Formula & Symmetry & System & Theory & Remark & Result \\
\hline
surface reaction H$_2$O* + F* ⟶ HF* + OH* on the Rh(100) slab & - & - & r²SCAN+rVV10//rev-vdW-DF2 & not checked against measurements & reaction energy with each species adsorbed separately 0.23 eV \\
h-boron nitride & P6$_3$/mmc, No. 194 & Vac$_\text{N}$ center, total magnetic moment 1 μB for q = 0 and 0 μB for q = -1 & DD-r²SCAN & - & generalized coordinate change ΔQ, charge states 0/-1 2.01 amu^½ Å; largest single-atom relaxation between charge states 0 and -1 0.26 Å \\
hexagonal rhenium & P6$_3$/mmc, No. 194 & free-standing 0.56 nm diameter [10-10] nanowire, 8-atom repeat unit, axial transport at 300 K & PBEsol on rescaled r²SCAN geometries & not checked against measurements & ballistic Landauer conductance 3.99 G₀; ballistic conductance normalised to cross-sectional area 1.27 ×10¹⁵ S/m²; per-area ballistic conductance ratio (G/A)/(G/A)_bulk 1.09; σ/σ$_{bulk}$ in the constant relaxation time approximation with τ = τ$_{bulk}$ 0.666 \\
cubic dysprosium oxide & - & P$_\text{O}$ center, Δμ_P = 0 eV, Δμ_O = 0 eV, relative to the elemental phases & r²SCAN with HSE06 band edges & the guest's 4f shell is frozen; not checked against measurements & E$_f$(q = +3, E$_F$ = E$_{VBM}$) -0.93 eV; E$_f$(q = +2, E$_F$ = E$_{VBM}$) 1.84 eV \\
bare amorphous HfO2 & - & etch step *HfBr + HBr(g) → *HfBr-Br + H (on 1 O) (HBr splitting its H-Br bond; once the site has reacted with 1 HBr), 1.19 nm² cell & HSE06-D3(BJ)//r²SCAN+rVV10 & not checked against measurements; a barrierless path may exist; a lower path may exist; one patch of a glass that a learned potential made; the product is barely a minimum & barrier height for the reverse reaction 0.01 eV \\
SiH$_2$I$_2$* dissociation into SiH$_2$I* and I* on Si-terminated TaSi$_2$(10-12) with 7.9 preadsorbed Br atoms per nm² & - & slab area 1.53 × 10⁻¹⁴ cm² per cell & optB88-vdW//rev-vdW-DF2 & the same calculation in rev-vdW-DF2 missed its lab check on clean surfaces' barriers; the surface itself rearranges; the layer rearranges into a higher form than its reference, and a lower one may exist; an adsorbed state may be short-lived; the layer has a lower arrangement that the search missed; may include a further rebuilding of the surface; only an estimate, as no saddle converged & activation energy of the reverse reaction from the separately adsorbed products 1.96 eV \\
C diffusion along the Σ11 (113)[1-10] symmetric tilt grain boundary in fcc Ir & - & - & RPBE & the same calculation in r2SCAN missed its lab check & energy of the segregated solute minus that at its most stable site in bulk Ir -0.50 eV \\
amorphous Ga-Zn-O with Ga:Zn = 5:1 & - & O atom (bonded to 3 Ga; 3.92 Å from the defect) at interstitial H (charge -1; as H on metal; nearest metals Ga at 1.6 Å, Ga at 1.6 Å, Ga at 2.9 Å, Ga at 3.0 Å and Ga at 3.3 Å) & HSE06 on r²SCAN geometries & such values missed their lab check; a learned potential made the glass; usually not the lowest form at this charge & ¹⁷O NMR quadrupolar coupling parameter C_Q 5.73 MHz \\
Al vacancy near the interface of pseudomorphic Al$_{0.5}$Ga$_{0.5}$N on GaN(0001) & - & 6.0-Å depth in Al$_{0.5}$Ga$_{0.5}$N relative to interface 2, where Al$_{0.5}$Ga$_{0.5}$N meets the (000-1) N-face of GaN, 4 bonds to N & HSE & one site in one model; the defect moves or rebonds away from this site & net spin moment of the cell at charge +2 1 Bohr magnetons; R$_{min}$(N-N) across the vacancy (charge +2) 1.42 Å; largest Hirshfeld atomic magnetic moment, on N, in charge state +2 0.58 Bohr magnetons \\
bare (0001)-oriented Ru & - & band of the C-H stretch of CH2 bonded to three Ru (the higher in wavenumber of 2 such; one mode per cell) at the reacting site after the step Me* → CH2* + H* (earlier: Me is adsorbed alone), computational cell 1.0 nm² in area & r²SCAN+rVV10 & the product may have lower forms & average interatomic distance in the bonds that stretch 1.097 Å; longitudinal Cartesian force constant between the bonded atoms 30.2 eV/Å² \\
polar Pca2₁ HfO$_2$ with cation-site fractions of 12.5% Sc and 6.25% Mo & - & cell relaxed to zero stress, single Hf$_{26}$Sc$_4$Mo$_2$O$_{64}$ SQS, all units switched together via the tetragonal structure & GGA-PBEsol & not checked against measurements; the tetragonal structure is distorted & ferroelectric switching barrier 50.5 meV per formula unit; energy of the switched state referenced to the as-built state, dopants staying on the same sites 2.1 meV per formula unit; ferroelectric polarization P$_s$ along c, half of the total reversal 2P_s 50.8 μC cm⁻² \\
a-Al$_2$O$_3$ with 7.2 OH/nm² & - & reaction O-H* + SiH3(NiPr2) → O-SiH3* + HNiPr2 (first ligand exchange), slab model with a 1.11 nm² lateral cell & r²SCAN+rVV10 & not checked against measurements; one patch of a glass that a learned potential made & adsorption energy of the reactant before it reacts (negative values mean binding) -0.92 eV; ΔE$_{rxn}$ from the separated reactants to the separated products -0.75 eV; reaction energy at the most stable site found, from separated reactants to separated products -1.03 eV; energy of the adsorbed products relative to the separated reactants, before desorption -1.14 eV; desorption energy of the gas-phase product 0.39 eV \\